First-principles data

Ge4SiO4TeSe5 (No. 81) | r²SCAN | modulus of rigidity: 10 GPa | tensile modulus: 24 GPa
Mn3Ni2Rh (No. 164), (10-13) surface plane | r²SCAN | work function: 4.17 eV
Sr2LaGeN (No. 62), temperature: 300, bands: hse06, doping: 20 | Boltzmann transport at a constant relaxation time (r2SCAN's bands fitted to HSE06's, with spin-orbit coupling) | constant-relaxation-time thermoelectric power for 10²⁰ holes/cm³ at 300 K: 65 uV/K | p-type conductivity mass at 300 K and a doping level of 10²⁰ cm⁻³: 0.55 m_e | Fermi surface complexity factor at 300 K for a hole concentration of 10²⁰ cm⁻³: 0.8 | maximum p-type power factor at 300 K (τ = 10 fs): 2.9 μW/(cm K²) | maximum p-type power factor along the best axis at 300 K (τ = 10 fs): 5.4 μW/(cm K²) | peak σS² along the most favourable axis relative to σS² along the least favourable axis at equal p-type doping (300 K): 3.9
germanium disulfide (No. 122) | Boltzmann equation in r2SCAN | fractional contribution of intermode tunnelling to κph at T = 300 K from the phonon Boltzmann equation in r2SCAN: 1.01 % | r2SCAN Boltzmann-transport lattice thermal conductivity anisotropy (highest/lowest direction) at 300 K: 1.37 | κ_lat along the lowest-conductivity axis (T = 300 K, r²SCAN): 6.50 W/m·K | average phonon broadening relative to mode frequency at 300 K from the BTE with the r2SCAN functional: 0.63 % | average κL at 300 K (BTE, r2SCAN): 7.36 W/m·K
Tm5Lu3O12 (R-3) | r²SCAN (remark: 4f moments left out) | net spin moment: 0.00 μB per atom
MgPtBi (F-43m) | r2SCAN+rVV10 | modulus of rigidity: 33 GPa | tensile modulus: 89 GPa
Mg6As3P (No. 164), temperature: 900, bands: hse06, doping: 19 | r2SCAN's bands fitted to HSE06's (with spin-orbit coupling) | HSE06+SOC band gap of the bands used (negative for band overlap): 1.59 eV
K2AgAuS2 (No. 12) | r2SCANh | atomic volume: 30.1 A^3/atom
MgZnF4 (No. 65), temperature: 300 | Boltzmann equation in r2SCAN | r2SCAN direction-averaged lattice thermal conductivity κL at 300 K: 10.7 W/m·K | lattice contribution to the thermal conductivity along the least conducting axis at 300 K, calculated by solving the BTE with the r²SCAN functional: 8.85 W/m·K | r2SCAN Boltzmann-transport lattice thermal conductivity anisotropy (highest/lowest direction) at 300 K: 1.62 | average phonon broadening relative to mode frequency at 300 K from the BTE with the r2SCAN functional: 2.20 % | fractional contribution of intermode tunnelling to κph at T = 300 K from the phonon Boltzmann equation in r2SCAN: 4.00 %
Ir4Ge3As2Se3 (No. 1), temperature: 300 | self-consistent phonons (a learned potential corrected by r2SCAN+rVV10, on DFT's structure as the potential relaxed it when warm) | minimum static SCPH frequency in the supercell at 300 K with a machine-learned potential corrected to r2SCAN: 57 1/cm | SCPH static frequency of the lowest cell-doubling phonon at 300 K with an r2SCAN-corrected MLIP: 60 1/cm | static SCPH frequency of the lowest zone-center optical mode at 300 K using an r2SCAN-corrected MLIP: 95 1/cm | static frequency of the lowest zone-center optical phonon, if polar, at 300 K (SCPH, r2SCAN-corrected potential): 95 1/cm | lattice anharmonicity σ at 300 K calculated by SCPH with an r2SCAN+rVV10-corrected machine-learning force field: 0.14 | SCPH atomic volume at 300 K using an r2SCAN-corrected potential: 17.93 A^3/atom
stannite-type Cu2HgSiTe4 | r²SCAN | crystallographic density Dx: 6.43 g/cm3 | decomposition energy (negative if stable): 0 meV per atom | cohesive energy: 2.90 eV/atom; vs observed: density 6.551 g/cm³ (stannite, 300 K, X-ray)
AgZn2InTe4 (No. 121) | r2SCAN+rVV10 | atomic volume: 30.8 A^3/atom